Calculated properties

zinc-blende CdTe, point defect Te(Cd), in the q = 0 charge state; DFT-r2SCAN; atoms-in-molecules (AIM) charge of one tellurium atom 0.5 Å from the defect's center: 0.12 e; Te Bader charge (mean of 3 atoms, 3.0 Å from defect centre): -0.46 e; atoms-in-molecules (AIM) charge of one tellurium atom 3.3 Å from the defect's center: -0.55 e; Cd Bader charge (mean of 3 atoms, 4.4 Å from defect centre): 0.60 e; Cd Bader charge (mean of 2 atoms, 4.7 Å from defect centre): 0.59 e; Te Bader charge (mean of 3 atoms, 5.0 Å from defect centre): -0.59 e